native copper oxide modeled as Cu2O(100) with 5.6 bridging OH nm⁻², reaction O-H* + Ru(tmm)(CO)3 → O-Ru(CO)3(tmm·H)* (Ru(tmm)(CO)3 = tricarbonyl(trimethylenemethane)ruthenium) at a full inhibitor layer of acetylacetone (enol) (bound by Hacac + OH* → C5H7O2* + H2O; 2.8 per nm²), less one molecule per cell,, 1.43 nm² cell by r²SCAN+rVV10 -> Bader charge of the reacting O atom at the transition state -1.14 e, Bader charge of the reacting H atom at the transition state 0.45 e, Bader charge of the reacting Ru atom at the transition state 1.03 e, Bader charge of the reacting C atom at the transition state -0.20 e
am-InGaZnO4, O atom (bonded to 4 Zn at 1.90 to 2.04 Å), defect-free, quenched sample 2 by LAK on r²SCAN geometries (remark: such values missed their lab check; a learned potential made the glass) -> quadrupole coupling C_Q of ¹⁷O 2.18 MHz
one H sitting in an O vacancy of amorphous In-Zn oxide having In:Zn = 1:2, charge -1, with H bonded to Zn at 1.66 Å, In at 2.37 Å, and 2.57 Å from the nearest O by r²SCAN (remark: a learned potential made the glass; this method's wavenumbers just missed their lab check) -> highest harmonic wavenumber of H 1436 cm-1, Bader charge of H -0.48 e
monoclinic arsenic selenide [P21/c], substitutional Cu impurity at the As site, on the 4e site with 3 Se neighbours at a mean 2.43 Å by HSE06 (remark: less sure for a partly filled d or f shell; this method missed its lab check) -> transition level above valence band (+2/-1) 0.60 eV, transition level below conduction band (+2/-1) 1.45 eV, transition level above valence band (-1/-2) 1.38 eV, transition level below conduction band (-1/-2) 0.68 eV
aluminum (111) surface, bare before adsorption, with 7.3 × 10¹⁴ I atoms/cm² adsorbed, 0.83 nm² cell by r²SCAN+rVV10 (remark: a rebuilt layer, which a real surface needn't reach; this method missed its lab check on level shifts) -> work function 5.39 eV, change in work function from the unmodified surface 1.20 eV
gaseous Se(NMe2)⁻, singlet, anion of: (dimethylamido)selenium by ωB97X-D3(BJ) -> Hirshfeld charge on the Se atom -0.59 e, Hirshfeld charge on the dimethylamido ligand -0.41 e
polar orthorhombic (Pca21) HfO2 with Ce on 12.5% of the cation sites, with the dopants clustered on neighbouring sites, stress-free, Hf28Ce4O64 cell by PBEsol (remark: not checked against measurements) -> Hill bulk modulus 214 GPa, Hill shear modulus 103 GPa
ionizing collision of an electron with a free CuHCl molecule producing CuH + Cl⁺ + 2e by r²SCAN-D4//ωB97X-D3(BJ) (remark: not checked against measurements; the double hybrid and the other functionals disagree) -> thermochemical threshold energy at 0 K 15.70 eV
HfO2 in the orthorhombic Pbcn structure with 6.25% Mn on the cation sublattice and 3.12% charge-compensating vacancies on the O sublattice, stress-free, one quasi-random Hf30Mn2O62 cell by r²SCAN+rVV10 -> volume per cation site 36.08 Å³, net spin moment of the cell (from a start with parallel spins) 10 μB
gas-phase reaction Al(OH) → Al + OH by a collision-limit estimate on ωB97M-V//PBE0-D3(BJ) (remark: not checked against measurements) -> log10 of an upper bound on the high-pressure rate constant in s⁻¹ (200 °C) -45.0, log10 of an upper bound on the high-pressure rate constant in s⁻¹ (300 °C) -34.4, log10 of an upper bound on the high-pressure rate constant in s⁻¹ (400 °C) -26.9
amorphous indium gallium zinc oxide with an atomic ratio of In:Ga:Zn = 2:1:2, O atom (bonded to 2 In and 1 Zn; to 2 In, 1 Ga and 1 Zn without the defect; 3.72 Å from the defect) at interstitial H (charge -1; as a hydroxyl; nearest metals In at 2.6 Å, In at 2.6 Å, Zn at 2.7 Å, Zn at 2.8 Å and Zn at 3.0 Å) by HSE06 on r²SCAN geometries (remark: such values missed their lab check; a learned potential made the glass; it may ionize in a larger cell; metals trap two of the electrons, and in HSE06 such forms are almost never as stable as charge +1; includes a lasting rearrangement of the glass) -> quadrupole coupling C_Q of ¹⁷O 5.01 MHz
aqueous conversion of [Si(C3H2O4)(OH)3]⁻ (trigonal bipyramidal, singlet, ligand bound by 2 carboxyl O) to [Si(C3H2O4)(OH)3]⁻ (tetrahedral, singlet, ligand bound by 1 carboxyl O), ligand, in any protonation state: malonate by PBE0-D3(BJ)/SMD//B3LYP-D4 with no outer waters (remark: not checked against measurements) -> standard Gibbs energy change at 25 °C 1.6 kJ/mol
AlCl3 adsorbate on Si(111) with a complete Si–H termination layer, coverage 0.87 per nm², intact by RPBE-D3//r²SCAN+rVV10 (remark: not checked against measurements) -> adsorption energy (against half a free Al2Cl6 molecule) -0.04 eV
gaseous InH2Ph, name: dihydrido(phenyl)indium by ωB97M-V without VV10//ωB97X-D3(BJ) -> dipole moment 0.70 D
interstitial Ti in amorphous WSi2, relaxed from the largest voids, mean over sites by r²SCAN (remark: this method missed its lab check; a learned potential made the glass; single hops understate the barrier to diffusion) -> barrier of the easiest single hop 1.30 eV, solution energy at the easiest hop's saddle (against bulk Ti) 0.08 eV
α-cristobalite SiO2(101) at a hydroxyl coverage of 4.9 nm⁻² (one OH per silanol Si), reaction O-SiH2(NEt2)* + NH2 → O-SiH(NEt2)* + NH3 (hydrogen abstraction by a radical; following O-H* + SiH2(NEt2)2 → O-SiH2(NEt2)* + HNEt2; the grafted Si is bonded to one O of the surface), 1.63 nm² cell by r²SCAN+rVV10 (remark: not checked against measurements) -> reaction energy (from the separated reactants to the separated products) -0.75 eV, reaction energy (from the separated reactants to the adsorbed products, before desorption) -1.31 eV, desorption energy of the gaseous product 0.56 eV